At the r²SCAN level, a Ge atom occupying a Pd lattice site (Ge_Pd) in Pd2B (Pnnm) (1 out of 16) shows a N(E) within ~0.4 eV of E_F of 0.246 states/eV per atom.

According to OFR2, AlIn5As6 (P-1) has a N(E) within ~0.4 eV of E_F of 0.492 states/eV per atom.

According to r²SCAN, the Ti5Sb(0 1 0) surface (Cmmm) (13.0-Å-thick slab) has an E_vac − E_F of 4.42 eV.

According to HSE, NiFeCaSi2 (I-4m2) has a N(E) within ~0.4 eV of E_F of 0.263 states/eV per atom.

At the rVV10 level, V2Te9 (C2/c) shows a N(E) within ~0.4 eV of E_F of 0.448 states/eV per atom.

At the HSEsol level, a Sb atom occupying a Te lattice site (Sb_Te) (site 4 of 5) in HfSeTe (Cm) (1 out of 10) shows a N(E) within ~0.4 eV of E_F of 0.129 states/eV per atom.

According to GGA-PBEsol, F substituting for O (3-fold site) in MgRh2BiO6 (R3) (1 in 24) has a N(E) within ~0.4 eV of E_F of 0.304 states/eV per atom.

At the LDA level, a Sn atom occupying an In lattice site (Sn_In) (site 1 of 2) in In2ZnRh4Fe (P4/mmm) (Sn doping level: 25%) shows a N(E) within ~0.4 eV of E_F of 0.700 states/eV per atom, a degree of spin polarisation around E_F of -61.99 %, a total magnetization of the cell of 8.301 μ_B and a largest single-site spin moment (m_max) of 3.103 μ_B.

At the GGA-PBEsol level, a (110) film of Ti4MnIr (about 8 Å thick) shows a net magnetic moment μ of 0.00 μB per atom.

At the r²SCAN level, a Ge atom occupying a Si lattice site (Ge_Si) in Nb2TiSi2 (P4/mbm) (1 out of 12) shows an energy of substitution of 0.54 eV.

According to HSE, a neutral W interstitial in W4C3 (R-3m) (28-atom cell) has a N(E) within ~0.4 eV of E_F of 0.351 states/eV per atom.

At the HISS level, the ordered HgSn0.5Si0.5As2(1 0 0) surface (I-4) (15.0-Å-thick slab) shows a computed E_gap of 1.08 eV.